Benchmark for layered perovskite NaLaTiO4

Lattice constant c: calculated: DFT-HSE06 13.1 Å; DFT-r2SCAN 13.12 Å | lab: 12.95 Å (tetragonal, X-ray diffraction)
Lattice constant a: calculated: DFT-r2SCAN 3.756 Å; DFT-HSE06 3.749 Å | lab: 3.8 Å; 3.76 Å (tetragonal, X-ray diffraction)